With B3LYP-D4/C-PCM with no outer waters, we obtain for aqueous [ZrF(H2O)7]³⁺ (dodecahedral, singlet) a r(Zr–F) of 1.950 Å, a shortest Zr–O_w bond distance of 2.218 Å and a longest Zr–OH2 bond length of 2.319 Å.